| Formula | Symmetry | System | Theory | Remark | Result | experiment |
|---|---|---|---|---|---|---|
| HgK3Pd8 | No. 194 | - | DFT (r2SCAN) | - | formation energy -0.07 eV atom⁻¹ | - |
| SrAl2Ge2O8 | P-3 | - | hybrid DFT (HSE06) | - | calculated direct band gap 5.86 eV; ρ_calc 3.61 g/cm³; E_hull (compound itself excluded from the hull) -14 meV per atom | - |
| BiK3O3 | No. 217 | - | DFT (r2SCAN) | - | atomic volume 21.8 Å3/atom | - |
| Na2HgGeO4 | Pc | - | DD-RSH-CAM with spin-orbit coupling | - | calculated energy gap 4.59 eV | - |
| zircon-type hafnium silicate | - | - | DFT (r2SCAN) | - | self-trapping energy of the electron polaron 0.55 eV; depth of the electron polaron state below the conduction band minimum 1.33 eV | - |
| MoSb2O8 | P21 | element: O, face: (0 0 1) | DFT (r2SCAN) | - | energy to create one oxygen vacancy on a crystal facet -0.59 eV | - |
| Ni2SnRe2TeO14 | P3 | - | r2SCAN+U+rVV10 | - | ρ_calc 6.00 g/cm³; E_hull (compound itself excluded from the hull) 53 meV per atom | - |
| Pb3Rh8Sc6 | No. 123 | (001) surface | DFT (r2SCAN) | on (001), next to Pb | r²SCAN co-adsorption energy of adjacent H2O fragments 1.19 eV | - |
| molybdenum iron boride (Mo2FeB2) | No. 127 | - | DFT (LDA) | - | largest site-resolved magnetic moment 1.41 μ_B; magnetisation μ0M 0.38 T; magnitude of the spin polarisation P at the Fermi energy 46 %; energy change from FM to the most stable non-FM ordering 7 meV per magnetic atom | - |
| Mg2As2O7 | Fd-3m | - | HSEsol | - | calculated direct band gap 2.93 eV; ρ_calc 5.01 g/cm³; E_hull (compound itself excluded from the hull) 110 meV per atom | Mg2As2O7 (thortveitite type, C2/m): density = 3.982 g/cm³ (directly measured density) |
| Na4GaVN4 | I222 | - | DFT (r2SCAN) | - | net spin moment 0.00 μB/atom | - |
| KC3ON4H | No. 14 | - | DFT (r2SCAN) | - | compression modulus 31 GPa | - |